Crystal; Symmetry; Case; Method; Result
MgAuIn; F-43m; -; DFT-r2SCAN; bulk modulus 74 GPa
Gd3CuO6; Ia-3; -; DFT-HSE06; calculated band gap 1.46 eV
BaSb2; P21/m; -; r2SCAN+rVV10; magnetic moment 0.00 μB per atom
YTa3N6; P21/m; -; DFT-PBEsol; formation energy -1.29 eV per atom
AgHg2AlS4; I-42m; Co_Al; the study of a defect (r2SCAN, against HSE06's band edges); defect's formation energy in mid-gap, under the growth that favours it 0.79 eV
L12 Pd3Au; Pm-3m; -; DFT-r2SCAN; "shear modulus 48 GPa; Young's modulus 131 GPa"
L10 TiGa; -; nonmagnetic calculation; DFT-r2SCAN; calculated band gap 0.00 eV
Mg8Hg8Cd16TeSe31; Cm; -; HSEsol; formation energy -0.78 eV per atom
W4Re(1 1 5); Fmmm; -; DFT-r2SCAN; work function 4.92 eV
Ba2ZrO3; Immm; (105) surface; r2SCAN+rVV10; work function 2.72 eV
FeCoSi(0 1 2); Pnma; -; DFT-r2SCAN; surface energy 1.90 J/m²
CdZn4S5; I-4; -; DFT-r2SCAN; formation energy -0.94 eV per atom
Nb3S2; I4/mmm; -; optB86b-vdW; formation energy -0.81 eV per atom
BaYFe2O5(0 1 0); Pmma; -; DFT-r2SCAN; surface energy 0.72 J/m²
SrCu2O4; I41/a; -; DFT-PBEsol; formation energy -1.34 eV per atom
Na2GeO3; Cmc21; -; QSGW; least direct gap by QSGW 8.41 eV
RaMn2As2; I4/mmm; (001) surface, no spin; DFT-r2SCAN; surface energy 0.62 J/m²
Cu2ZnSnSe2S2; Fmm2; F_i; the study of a defect (r2SCAN, against HSE06's band edges); "defect's formation energy in mid-gap, under the growth that favours it 1.16 eV; interstitial's formation energy in mid-gap, from its element -2.18 eV"
MnCo3Ga2; Cmmm; -; DFT-r2SCAN; "largest atomic moment 3.36 μB; magnetisation 0.00 T; size of the spin polarisation at Fermi level 0.00 %; lead of parallel spins over the best other order -28 meV per magnetic atom"
SrSiTeO6; P312; -; DFT-HSE06; calculated band gap 5.50 eV
Sr16ZrSn15O48; I4/m; -; DFT-HSE06; formation energy -2.34 eV per atom
Ag4Cu8AuP3S16; P1; -; DFT-r2SCAN; "density 4.81 g/cm³; energy above competing phases 57 meV/atom; cohesive energy 3.47 eV/atom"
Mg15HgSn16As16P16; C2; -; HSEsol; formation energy -0.35 eV per atom
Fe3Co3Si2; R3m; -; DFT-r2SCAN; energy of the cheapest swap of two unlike atoms 0.00 eV